Simulation summary

Calculations on ordered Ta0.25Nb0.75P (No. 5) ((001) in-plane biaxial strain of +3%, no out-of-plane cell relaxation) with DFT (PBEsol) (remark: without LO-TO splitting) yield a highest zone-center phonon frequency of 378 cm⁻¹. With PBE+D3(BJ), we obtain for 1T-platinum diselenide (P = 2 GPa) (remark: without LO-TO splitting) a highest zone-center phonon frequency of 219 cm⁻¹.